YB2C(100) slab in #55, slab thickness = 13.4 Å by HSE12s → mean density of states in a window of roughly ±0.2 eV centred on EF 0.155 states/eV per atom
zirconium nitride (Zr3N) in #167, neutral B at an interstitial site (B_i), N-rich case, periodic cell with 32 atoms by r2SCAN → defect formation energy -0.65 eV
YScCu intermetallic in #107, (110) slab, slab thickness = 9.4 Å by r2SCAN → mean density of states in a window of roughly ±0.2 eV centred on EF 1.096 states/eV per atom
Ti5Ni3 intermetallic in #123 by r2SCAN → atomic volume 14.2 Å³ per atom
W7Mo5 in C2/m, (100) surface, 6.7 Å film by r2SCAN → γ_surf 3.38 J/m2
silver zinc gallium telluride (AgZnGaTe3) in #8 by PBEsol+D3(BJ) (remark: doubtful: the gap is so narrow that the bands may be crossed or inverted) → computed energy gap 0.02 eV
zirconium selenide (ZrSe2) in #227 by LDA (remark: doubtful: it includes the strain energy of another functional's geometry) → enthalpy of formation -1.30 eV atom⁻¹
cesium technetium fluoride (Cs2TcF6) in #164, neutral F vacancy (V_F), 27-site supercell, all Δμ = 0 relative to the elemental phases by PBEsol → defect formation energy 4.69 eV
bismuth rhodium bromide (BiRhBr6) in #5 by HSE06+D3 → computed lowest direct bandgap 2.607 eV
Y2CoZn intermetallic in #225, Ni-on-Co substitution (Ni_Co), on 1 of 8 sublattice sites by r2SCAN+rVV10 → mean density of states in a window of roughly ±0.4 eV centred on EF 0.664 states/eV per atom
ordered CdS0.2Te0.8(100) slab in #119, slab thickness = 4.5 Å by MACE-MPA-0 (machine-learned potential) → γ_surf 0.15 J/m2
Pd2AsTe(11-20) slab in #187, slab thickness = 4.0 Å by PBEsol (remark: doubtful) → WF 4.57 eV
α′-InAg3 by HSE06 → mean density of states in a window of roughly ±0.2 eV centred on EF 0.250 states/eV per atom, average Fermi velocity 14.61 10⁵ m/s
strontium copper selenide (SrCu2Se2) in #164, (11-20) slab, slab thickness = 8.2 Å by r2SCAN → VBM depth below vacuum 3.74 eV
potassium titanium sulfide (KTiS2) in #160, (11-20) slab, slab thickness = 3.5 Å by PET-OMAD-S (machine-learned potential) (remark: doubtful: the cell's symmetry or starting geometry may have kept it from a lower structure) → γ_surf 0.31 J/m2
ZrSi2O6(001) slab in #15, slab thickness = 10.2 Å by r2SCAN → γ_surf 1.59 J/m2
scandium indium gallium nitride (Sc2In2GaN5) in #71 by PBEsol → Debye temperature (elastic) 613.1 K
brownmillerite Al2Ca2O5, Pd-on-Ca substitution (Pd_Ca), 6.25% Pd-doped by MVS → M_tot per cell 2.044 μB, highest spin moment of any atom 1.454 μB
barium bismuth selenide (Ba8Bi5Se) in #82, neutral interstitial Ba (Ba_i), supercell of 28 atoms by TPSS → mean density of states in a window of roughly ±0.4 eV centred on EF 0.062 states/eV per atom
niobium tungsten silicide (Nb4WSi3) in #140, (101) slab, slab thickness = 6.7 Å by r2SCAN → γ_surf 2.42 J/m2
BaCF(010) slab in #12, slab thickness = 10.8 Å by PET-MAD-S 1.6 (machine-learned potential) → γ_surf 0.58 J/m2
wurtzite-stannite HgCu2SiS4, Sn-on-Hg substitution (Sn_Hg), on 1 of 4 sublattice sites by r2SCAN → substitution energy E_sub 0.21 eV
TaNb5Ir2 in P-4m2, neutral Nb vacancy (site 1 of 2), 32-atom cell by SOGGA → mean density of states in a window of roughly ±0.4 eV centred on EF 0.756 states/eV per atom
Hf3Pd4Ge2Si2 in C2/m, neutral Si-on-Pd antisite, 33-atom cell by PBEsol → mean density of states in a window of roughly ±0.4 eV centred on EF 0.392 states/eV per atom
magnesium titanium hydride (Mg7TiH16) in #225, neutral antisite Ti on the Mg sublattice (Ti_Mg) (site 2 of 2), supercell of 24 atoms by LDA → mean density of states in a window of roughly ±0.4 eV centred on EF 0.205 states/eV per atom, M_tot per cell 1.184 μB, highest spin moment of any atom 0.582 μB
lead cadmium telluride (Pb4CdTe5) in #12, (100) slab, slab thickness = 11.6 Å by HSE06 → γ_surf 0.34 J/m2
Y4PtCu3 in Pmm2 by PBEsol → enthalpy of formation -0.51 eV atom⁻¹
La2AgCu3Al4 in P-4m2, Pt substituting for Ag, 1 in 4 by r2SCAN+SOC (remark: doubtful: it includes the strain energy of another functional's geometry) → substitution energy E_sub -2.01 eV
Ti2Al5 intermetallic in #139, neutral interstitial Al (Al_i), Ti-rich case, periodic cell with 35 atoms by PBEsol → defect formation energy 3.02 eV
Mg4Sc3Ag intermetallic in #123, (110) slab, slab thickness = 4.9 Å by r2SCAN+SOC (remark: doubtful: it includes the strain energy of another functional's geometry) → γ_surf 1.04 J/m2
PuRh3 intermetallic in #221, (111) slab, slab thickness = 11.4 Å by rev-vdW-DF2 → WF 4.19 eV
Y4As3Te in #194, neutral As vacancy (V_As) (site 2 of 2), supercell of 48 atoms by rev-vdW-DF2 → mean density of states in a window of roughly ±0.4 eV centred on EF 0.310 states/eV per atom